Q: What does HSE06 ΔSCF on r2SCAN geometries give for an O atom (neighbours Ga at 1.90 Å (which has 4 O), Ga at 1.90 Å (4 O), Zn at 2.09 Å (4 O), Zn at 2.20 Å (5 O); 2.72 Å from the defect) at an O vacancy (charge +2; the missing O was bonded to 1 Ga and 3 Zn; nearest metals Zn at 2.1 Å, Zn at 2.6 Å, Zn at 2.7 Å, Ga at 2.9 Å and In at 3.5 Å) in InGaZnO4 in the amorphous state (remark: not checked against measurements; a learned potential made the glass; without the cell's charged background, about 0.2 eV higher per unit of positive charge)?
A: The core-level O 1s binding-energy shift (relative to its element's mean in the defect-free film) is 0.30 eV.